First-principles data

monoclinic BaSn₅Te₆ in C2/m, monoclinic by r²SCAN+rVV10 shifted to the HSE06 gap => calculated excess of the optical onset over the energy gap 0.19 eV, photon energy at which the direct absorption coefficient reaches 10 μm⁻¹ 1.15 eV, 589 nm absorption coefficient due to k-conserving transitions 91 per μm, ideal solar cell efficiency for a 0.5 μm thick absorber with direct absorption only 22.3 %